{"compound": "orthorhombic AuAg4Sn", "space_group": "Amm2, no. 38", "method": "PBEsol", "remark": "without LO-TO splitting", "highest-frequency Γ mode without LO–TO splitting [1/cm]": 164}
{"compound": "cubic La2RuPd", "space_group": "Fm-3m, no. 225", "system": "(110) facet, 10.1 Å film", "method": "mBEEF", "remark": "doubtful: it includes the strain energy of another functional's geometry", "surface energy [J/m2]": 0.59}
{"compound": "Ga2BP3", "space_group": "P3m1", "method": "r2SCAN+D3(BJ)-ATM", "V/N [Å³ per atom]": 17.2}
{"compound": "orthorhombic La2Pt4Ga3Si", "space_group": "C222, no. 21", "system": "neutral Pt vacancy (VPt) (site 3 of 3), 30-atom cell, from the pure elements", "method": "r2SCAN", "energy of formation [eV]": 2.94}
{"compound": "K2MnHgCl6", "space_group": "P-1", "system": "(110) surface, 10.8 Å film", "method": "r2SCAN+rVV10", "remark": "not the ground state", "net magnetic moment μ [μ_B/atom]": 0.50}
{"compound": "monoclinic Mg2Y3Au2AgIn", "space_group": "Cm, no. 8", "system": "Pd replacing Au (PdAu), 1 in 6", "method": "WC", "density of states within about 0.4 eV of the Fermi energy [states/eV per atom]": 0.678}
{"compound": "kusachiite (Bi2CuO4)", "system": "Se replacing O (SeO), 1 in 16", "method": "PBEsol", "remark": "not the ground state", "substitution energy [eV]": 2.82}
{"compound": "monoclinic Hf2Mo2C3", "space_group": "C2/m, no. 12", "system": "(001) facet, 15.6 Å film", "method": "vdW-DF3-opt2", "remark": "doubtful: it includes the strain energy of another functional's geometry", "surface energy [J/m2]": 2.61}
{"compound": "cubic Y3PbC", "space_group": "Pm-3m, no. 221", "method": "PET-MAD-S 1.6 (machine-learned potential)", "longitudinal sound speed in the polycrystalline material [km s⁻¹]": 4.823, "polycrystalline shear wave velocity [km s⁻¹]": 2.923, "Debye temperature ΘD from the average sound velocity [K]": 334.8}
{"compound": "monoclinic SrGe2I6", "space_group": "C2/m, no. 12", "system": "2D form, 1 layer", "method": "vdW-DF2", "computed minimum vertical band gap [eV]": 2.534}
{"compound": "rhombohedral Ca4S3", "space_group": "R-3m, no. 166", "system": "(11-20) facet, 9.9 Å film", "method": "SevenNet-0 (machine-learned potential)", "surface energy [J/m2]": 0.59}
{"compound": "rhombohedral MgZn5S5Se", "space_group": "R3m, no. 160", "system": "neutral Zn interstitial (Zn_i), 36-atom cell", "method": "r2SCAN", "computed widest gap in the density of states around EF [eV]": 1.408, "computed occupied-unoccupied gap [eV]": 1.408}
{"compound": "orthorhombic Hf4Nb2TiC7", "space_group": "Imm2, no. 44", "method": "HSE06", "density of states within about 0.4 eV of the Fermi energy [states/eV per atom]": 0.191}
{"compound": "monoclinic NaAuO2", "space_group": "P2_1/m, no. 11", "system": "neutral Au vacancy (VAu), 32-atom cell", "method": "PBEsol", "net magnetic moment of the simulation cell (spin only) [μ_B]": 2.993, "largest single-site spin moment (m_max) [μ_B]": 0.323}
{"compound": "trigonal HfV3In2C2", "space_group": "P3m1, no. 156", "system": "(11-20) facet, 4.6 Å film", "method": "HSE06", "computed electronic band gap [eV]": 0.00}
{"compound": "tetragonal AgCuAl2S4", "space_group": "I-42m, no. 121", "system": "(100) facet, 5.3 Å film", "method": "r2SCAN", "E_vac − E_CBM [eV]": 4.88}
{"compound": "orthorhombic InGa2N3", "space_group": "Pmn2_1, no. 31", "method": "r2SCAN", "a-axis length [Å]": 3.289, "lattice parameter b [Å]": 10.01, "c lattice constant [Å]": 4.634}
{"compound": "orthorhombic V6CrOs3Ru2", "space_group": "Immm, no. 71", "method": "HSE06", "density of states within about 0.4 eV of the Fermi energy [states/eV per atom]": 0.819, "formation energy referenced to the Immm phases of V6CrRu5 and V6CrOs5 [meV per atom]": -10.96}
{"compound": "tetragonal CrPt5", "space_group": "P4/mmm, no. 123", "method": "LDA", "density of states within about 0.2 eV of the Fermi energy [states/eV per atom]": 1.280, "largest single-site spin moment (m_max) [μ_B]": 0.001}
{"compound": "orthorhombic Ca2Mg2CuSe5", "space_group": "Imm2, no. 44", "method": "revTPSS", "density of states within about 0.4 eV of the Fermi energy [states/eV per atom]": 0.388}
{"compound": "rhombohedral MgAgCl3", "space_group": "R-3, no. 148", "system": "(11-20) facet, 13.0 Å film", "method": "HSE06", "surface energy [J/m2]": 0.17}
{"compound": "orthorhombic Ca2SnO4", "space_group": "Pbam, no. 55", "system": "Au replacing Sn (AuSn), 1 in 4", "method": "r2SCAN+D3(BJ)-ATM", "substitution energy [eV]": 5.98}
{"compound": "monoclinic Y3Cu4Si2", "space_group": "C2/m, no. 12", "system": "(110) facet, 7.6 Å film", "method": "HISS", "density of states within about 0.2 eV of the Fermi energy [states/eV per atom]": 0.400}
{"compound": "monoclinic Mg2Sn2GeO8", "space_group": "C2/m, no. 12", "system": "(100) facet, 5.0 Å film", "method": "r2SCAN", "surface energy [J/m2]": 0.67}
{"compound": "monoclinic Au3Sn2Sb", "space_group": "C2/c, no. 15", "system": "(100) facet, 10.2 Å film", "method": "r2SCAN", "workfunction [eV]": 4.37}
{"compound": "SiGe", "space_group": "Fmmm", "system": "(110) surface, 12.7 Å film, hydrogen-capped", "method": "LDA", "computed minimum vertical band gap [eV]": 0.913}
{"compound": "tetragonal CeC2", "space_group": "I4/mmm, no. 139", "system": "(110) facet, 10.5 Å film", "method": "r2SCAN+D4", "workfunction [eV]": 2.48, "observed": "CeC2 (I4/mmm): work function = 2.49 eV"}
{"compound": "monoclinic InCu3Au4Sn4", "space_group": "C2/m, no. 12", "system": "(100) facet, 6.6 Å film", "method": "HSE06", "remark": "doubtful: the k-mesh, or the interpolation on it, may be too coarse", "workfunction [eV]": 4.25}
{"compound": "orthorhombic Ti15In6BiAs2", "space_group": "Fmmm, no. 69", "method": "r2SCAN+rVV10", "remark": "doubtful: it includes the strain energy of another functional's geometry", "formation energy referenced to the I4/mmm phases of Ti5In2Bi and Ti5In2As [meV per atom]": 9.069}
{"compound": "Pt6Ni5P", "space_group": "Immm", "system": "(010) surface, 10.4 Å film", "method": "BEEF-vdW", "remark": "doubtful: it includes the strain energy of another functional's geometry", "surface energy [J/m2]": 2.08}
{"compound": "monoclinic TiSn3S3Se5", "space_group": "Pm, no. 6", "system": "2D form, 1 layer", "method": "HSEsol+SOC", "remark": "doubtful", "E_vac − E_CBM [eV]": 5.81}
{"compound": "orthorhombic Rh2Si", "space_group": "Pnma, no. 62", "system": "(100) facet, 10.7 Å film", "method": "r2SCAN+rVV10", "density of states within about 0.2 eV of the Fermi energy [states/eV per atom]": 0.739}